[r2SCAN+rVV10] ordered WSe1.5Te0.5 (Pmm2), substitutional bismuth impurity at the tellurium site, 1 in 4: substitution energy = 1.63 eV
[r2SCAN+rVV10] gupeiite (Fe3Si), substitutional gold impurity at the silicon site, 1 in 8: substitution energy = 2.19 eV
[r²SCAN] Mg6PtRh2 (P-3m1), substitutional nickel impurity at the rhodium site, 1 in 8: substitution energy = 1.22 eV
[PET-MAD-S 1.6 (machine-learned potential)] Al5AsInN5 (P3m1), substitutional silicon impurity at the indium site, 1 in 4: substitution energy = -2.27 eV